Simulation summary

Crystal & Space group & Theory & Remark & Result \\
\hline
Fm3̄m MgO (100)/F4̄3m HoNiSb (100) heterojunction & - & r²SCAN+rVV10 with HSE06 band edges & 4f levels left out & valence offset (film less substrate) -3.81 eV; conduction offset (film less substrate) 2.47 eV \\
monolayer MoSi2N4 on Mo(110) & - & r²SCAN+rVV10 & - & unrelaxed work of separation 0.857 J/m²; spacing 2.41 Å; work function of the contact 4.86 eV; change of vacuum level on adding the sheet -1.41 eV \\
1L-CH/1L-MoO₃ & - & r²SCAN+rVV10 & unreliable, as it has next to no gap & binding energy 17.3 meV/Å²; spacing 2.24 Å \\
P4/nmm PrOCl(001) on I-42m Cu2CdGeTe4(001) & - & r²SCAN+rVV10 & - & work of separation 0.203 J/m²; shortest distance across 3.15 Å; interface dipole -0.155 eV \\
F-43m AlP(100) on P4/nmm LaCuOSe(102) & - & r²SCAN+rVV10 & - & work of separation 1.25 J/m²; shortest distance across 1.77 Å; interface dipole 1.58 eV \\
1L-PtS₂/1L-SnSe₂ & - & r²SCAN+rVV10 with HSE06 band edges & - & electron barrier from the lower sheet into the upper 0.805 eV \\
Cmc2₁ MoP₂ (010)/Pm3̄m YAg (100) stack & - & r²SCAN+rVV10 & - & work of separation 3.13 J/m²; shortest distance across 2.61 Å; contact potential 1.65 eV \\
Pnma ThSe₂ (001)/P4/nmm NaMgAs (001) heterojunction, fit 2 & - & r²SCAN+rVV10 with HSE06 band edges & - & valence offset (film less substrate) -0.182 eV; conduction offset (film less substrate) -0.886 eV \\
1L-WSSe/1L-MoₓW₁₋ₓS₂ (x = 0.25) & - & r²SCAN+rVV10 & - & binding energy 18.0 meV/Å²; spacing 3.47 Å; interface dipole -0.0648 eV \\
I4/mmm TiAl₃ (001) on F4̄3m NbFeSb (100) & - & r²SCAN+rVV10 with HSE06 band edges & this method failed a lab check: a barrier's change between two metals on one substrate & electron barrier 0.485 eV; hole barrier 0.771 eV \\
orthorhombic Rh₂Ir & Cmcm, orthorhombic & r²SCAN & - & bulk modulus 315 GPa \\
P63/mmc Ti(0001) on Fd-3m Ti2C(111) & - & r²SCAN+rVV10 & - & work of separation 5.57 J/m²; shortest distance across 2.10 Å; contact potential -0.616 eV \\
P-3m1 Ta2C(01-11) on C2/c PrNbO4(010) & - & r²SCAN+rVV10 & - & shortest distance across 2.02 Å; interface dipole 1.07 eV \\
chalcopyrite magnesium germanium phosphide & - & r²SCAN & - & strain at the best match to Si(001) that keeps its symmetry 5.6 %; smallest cell that fits Si(001) within 2% 133 Å²; strain at the best simple match to Si(001) that keeps its symmetry 5.56 %; strain at the best simple match to Si(001) 5.6 % \\
Pnma Ir₂Si (010) on P1̄ HfZrO₄ (001) [baddeleyite (001)] & - & r²SCAN+rVV10 with HSE06 band edges & this method failed a lab check: a barrier's change between two metals on one substrate & electron barrier 1.49 eV; hole barrier 3.88 eV \\
R-3m RbLuS2(0001) on P63mc ZnS(0001)A [4H polytype] & - & r²SCAN+rVV10 & - & work of separation 0.255 J/m²; shortest distance across 3.44 Å; interface dipole -2.68 eV \\